Simulation summary

formula & space group & system & functional & result \\
\hline
NiLaSb & P6_3/mmc & +3.6% isotropic strain within the (10-10) plane & GGA-PBEsol & D(E) averaged from about 0.2 eV below to about 0.2 eV above E_F 0.559 states/eV per atom; strain energy E_s 17.34 meV/atom; average in-plane stress (tensile positive) 3.352 GPa \\
AlLaO & P4/nmm & -1% isotropic strain within the (001) plane & LDA & D(E) averaged from about 0.2 eV below to about 0.2 eV above E_F 0.575 states/eV per atom \\